First-principles data

## Cu in Fm-3m, cubic, decohesion at a (111) layer of bismuth atoms substituting for copper, Bi coverage of the plane 18.09 atoms nm⁻² or 1 per primitive 1×1 cell, no net cell charge, cleavage through a 2.06 Å interlayer gap
r²SCAN results
remark: the guests by themselves already part the crystal
rigid separation energy (at a rigid opening of 0.25 Å): 0.060 J/m²
rigid separation energy (at a rigid opening of 0.45 Å): 0.156 J/m²
rigid separation energy (at a rigid opening of 0.58 Å): 0.225 J/m²
rigid separation energy (at a rigid opening of 0.65 Å): 0.260 J/m²
rigid separation energy (at a rigid opening of 0.9 Å): 0.385 J/m²
rigid separation energy (at a rigid opening of 1.4 Å): 0.594 J/m²